DFT results

Calculations on the (10-11) hexagonal TlZnGd surface (No. 194) (Gd-terminated, with Zn beneath and, on the other side, Zn-terminated, with Tl beneath) with DFT-r2SCAN yield a mean specific surface energy of 1.10 J m-2 and an azimuthally averaged mean surface stress (tensile > 0) of 0.8 N/m.
With DFT-r2SCAN, we obtain for the (0001) hexagonal GaNi2 surface (No. 194) (Ni-terminated, with NiGa beneath and, on the other side, NiGa-terminated, with Ni beneath) a mean specific surface energy of 1.82 J m-2 and an azimuthally averaged mean surface stress (tensile > 0) of 1.0 N/m.
Calculations on the (010) orthorhombic SnZnCu2Se2S2 surface (No. 42) (ZnSnS2-terminated, with Se beneath and, on the other side, Se-terminated, with 2 Cu beneath) with DFT-r2SCAN yield a mean specific surface energy of 0.47 J m-2 and an azimuthally averaged mean surface stress (tensile > 0) of 0.8 N/m.
With DFT-r2SCAN, we obtain for the (101) β-Fe2O5P surface (No. 141) (O-terminated, with 3 O beneath and, on the other side, O-terminated, with 3 Fe beneath) a mean specific surface energy of 1.71 J m-2 and an azimuthally averaged mean surface stress (tensile > 0) of 2.3 N/m.
Calculations on the (210) tetragonal NiMgO2 surface (No. 123) (MgO-terminated, with NiO beneath and, on the other side, NiO-terminated, with MgO beneath) with r2SCAN+U yield a mean specific surface energy of 1.61 J m-2, an energy of occupied surface states above the valence band maximum of 0.40 eV, a lowest empty surface level below the bottom of the conduction band of 0.74 eV and an azimuthally averaged mean surface stress (tensile > 0) of 2.1 N/m.
Calculations on the (001) tetragonal FeMgY2C surface (No. 123) (Y2C-terminated, with MgFe beneath and, on the other side, MgFe-terminated, with Y2C beneath) with DFT-r2SCAN yield a mean specific surface energy of 1.44 J m-2 and an azimuthally averaged mean surface stress (tensile > 0) of 2.2 N/m.
Calculations on the (40-1) monoclinic VNb2Se4 surface (No. 12) (Se-terminated, with V and Nb beneath and, on the other side, Se-terminated, with Nb beneath) with DFT-r2SCAN yield a mean specific surface energy of 0.78 J m-2 and an azimuthally averaged mean surface stress (tensile > 0) of 0.4 N/m.
With r2SCAN+rVV10, we obtain for the (101) tetragonal HgCuAgGeTe4 surface (No. 82) (terminated by a half-occupied layer of Te, with Hg beneath and, on the other side, terminated by a half-occupied layer of Te, with Ag beneath) a mean specific surface energy of 0.50 J m-2 and an azimuthally averaged mean surface stress (tensile > 0) of 0.6 N/m.
Calculations on the (010) orthorhombic PdNi2Fe3 surface (No. 65) (FeNi-terminated, with FeNi beneath and, on the other side, FePd-terminated, with FeNi beneath) with DFT-r2SCAN yield a mean specific surface energy of 2.21 J m-2 and an azimuthally averaged mean surface stress (tensile > 0) of 1.7 N/m.
Calculations on the (21-30) surface of Ni2Ta9S6 (P-62m) (ending in S over Ta, S, S (out of Ta2S), Ta, half a plane of Ta, Ta (out of TaS), S, Ni and Ta and, on the other side, ending in S over S (out of TaS), half a plane of Ta, 2 Ta (out of Ta2S), NiTa, Ta, S, S, Ni and TaS) with DFT-r2SCAN yield a mean specific surface energy of 1.50 J m-2 and an azimuthally averaged mean surface stress (tensile > 0) of -0.1 N/m.
Calculations on the (110) tetragonal Mg4SrGe2 surface (No. 136) (terminated by 2 Mg, with Mg2Ge beneath and, on the other side, Sr2Ge2-terminated, with 2 Mg beneath) with DFT-r2SCAN yield a mean specific surface energy of 0.84 J m-2 and an azimuthally averaged mean surface stress (tensile > 0) of 0.3 N/m.
Calculations on the (01-15) rhombohedral Ru3Hf2Sb2 surface (No. 160) (Ru-terminated, with Hf and Ru beneath and, on the other side, Sb-terminated, with Ru beneath) with DFT-r2SCAN yield a mean specific surface energy of 2.07 J m-2 and an azimuthally averaged mean surface stress (tensile > 0) of 1.6 N/m.